First-principles data

GGA-PBE run on SnSi2Ge3 in I-4m2, +3% biaxial strain in the (001) plane finished: mean atomic volume = 25.3 A^3/atom
SevenNet-0 (machine-learned potential) run on Cd3Ag5 intermetallic in Pm finished: ΔEf = -0.04 eV per atom
PET-OMat-S+D3(BJ) (machine-learned potential) run on Al8Se5S3 in Pm finished: lowest optical-branch frequency at the BZ center (negative for an imaginary mode) = 22.70 cm⁻¹
GGA-PBEsol run on CdFeSe2 in Cm, +3% shear strain between [001] and [010] finished: ⟨dNN⟩ = 2.446 Å, minimum distance from Se to its nearest neighbors = 2.393 Å, longest center-to-vertex distance in the Se coordination polyhedron = 2.626 Å
GGA-PBEsol run on YTl2GaSe4 in P2/m finished: density = 7.044 g/cc, ⟨dNN⟩ = 2.825 Å, lattice constant a = 6.973 Å, b = 3.952 Å, cell parameter along the c axis = 7.556 Å, β (conventional cell) = 90.00 degrees
GGA-PBEsol run on yttrium platinum tin oxide (Y2PtSnO6) in R-3 finished: density = 7.153 g/cc, ⟨dNN⟩ = 2.132 Å, lattice constant a = 5.679 Å, cell parameter along the c axis = 14.65 Å, average of the 3 shortest interatomic distances from the Y site = 2.208 Å
r²SCAN+D3(BJ) run on In2AlP2Sb in P3m1 finished: theoretical energy band gap = 0.00 eV
GGA-PBEsol run on Cd2OS in P3m1, biaxially strained by +3.6% in the (0001) plane, cell otherwise fixed finished: E_strained − E_unstrained = 23.47 meV per atom, direction-averaged in-plane stress σip (positive for tension) = 4.914 GPa